DFT results

When C2H7N3Se2 (P-1) is calculated with r2SCAN+rVV10, the electron band mass is 1.43 m0.

We ran SOGGA on C16H12N8Se2 (P-1) (remark: doubtful) and found that its electron band mass is 5.16 m0.

We ran rev-vdW-DF2 on SbNO2F6 (Cmmm) (remark: doubtful) and found that its electron band mass is 7.66 m0.

When columbite-type cadmium metaniobate is calculated with DFT-PBEsol (remark: doubtful), the electron band mass is 3.96 m0.

We ran rSCAN on TiMnPtAl (F-43m) and found that its electron band mass is 0.89 m0.

When NaMgSb (P4/nmm) (ε = +2% along [110], all other strain components zero) is calculated with LAK, the electron band mass is 0.40 m0.

We ran DFT-r2SCAN on Y4OTe5 (C2/m) (remark: doubtful: it relaxed to a cell whose proportions differ from the given one's by over 8%) and found that its electron band mass is 0.57 m0.

When ZnAl2Se2S2 (P-4) is calculated with DFT-HSE06, the electron band mass is 0.26 m0.

When La2YIn3S6 (C2/m) is calculated with MVS, the electron band mass is 0.90 m0.

We ran DFT-r2SCAN on LiHg2InSe2S2 (P-4) (biaxial ε_∥ = +1%, (001) plane) and found that its electron band mass is 0.14 m0.

We ran DFT-r2SCAN on SrMg2O3 (Immm) and found that its electron band mass is 0.42 m0.

When CuGaSi2O6 (R3) (-2% biaxial strain in the (0001) plane) is calculated with TASK, the electron band mass is 0.43 m0.

We ran DFT-PBEsol on RbMgCrCl6 (P312) (cell parameters taken from RbMgCrBr6) (remark: doubtful) and found that its electron band mass is 6.01 m0.

When C2H7N3O2 (P-1) (1 GPa) is calculated with HISS, the electron band mass is 2.81 m0.

We ran TASK on KZnCoH6 (P312) (5 GPa) and found that its electron band mass is 1.21 m0.

When Hg3Bi2S2Cl8 (C2/m) (+1.6% (100) biaxial strain, out-of-plane dimension fixed) is calculated with r2SCAN+D3(BJ), the electron band mass is 1.34 m0.

When beta-TaNO (P21/c) (20 GPa) is calculated with DFT-PBEsol, the electron band mass is 0.65 m0.

When KTP-type RbTiPO5 is calculated with TASK (remark: doubtful), the electron band mass is 2.39 m0.

When C4H20Cl6Ir2O6 (P-1) is calculated with rVV10 (remark: doubtful), the electron band mass is 3.51 m0.

We ran DFT-r2SCAN on K2PtC6N6 (P-31m) and found that its electron band mass is 4.42 m0.

We ran DFT (LDA) on Au2HgSiS3Se (Cm) (remark: doubtful: the gap is so narrow that the bands may be inverted) and found that its electron band mass is 0.27 m0.

We ran revTPSS on In4AlP3As2 (Imm2) and found that its electron band mass is 0.06 m0.

We ran DFT-r2SCAN on MgCdHg2Se4 (Pmm2) and found that its electron band mass is 0.07 m0.

When In2GaAlS4 (I-4) is calculated with DFT-PBEsol, the electron band mass is 0.34 m0.

We ran DFT-r2SCAN on ZnBe4S2Se3 (I-4m2) (remark: doubtful) and found that its electron band mass is 0.38 m0.

We ran r2SCAN+D3(BJ)-ATM on C4H10N4S2 (P-1) (at 4 GPa) (remark: doubtful) and found that its electron band mass is 2.19 m0.

When C5FeSe5 (C2/c) (+2% (100) biaxial strain, out-of-plane dimension fixed) is calculated with r2SCAN+rVV10 (remark: doubtful), the electron band mass is 2.82 m0.

When YGe2TaO8 (I-4m2) (ε_[001] = +1.5%, uniaxial) is calculated with LAK, the electron band mass is 1.81 m0.

When Bi3AsS2Te4 (R3m) is calculated with r2SCAN+D3(BJ), the electron band mass is 0.22 m0.

We ran DFT-r2SCAN on KHSeO3 (potassium hydrogen selenite) (P-1) and found that its electron band mass is 1.44 m0.

We ran DFT-r2SCAN on B-tantalum pentoxide (biaxial ε_∥ = +2%, (100) plane) (remark: doubtful) and found that its electron band mass is 1.39 m0.

We ran DFT-r2SCAN on Cs3RbOI2 (Immm) and found that its electron band mass is 0.37 m0.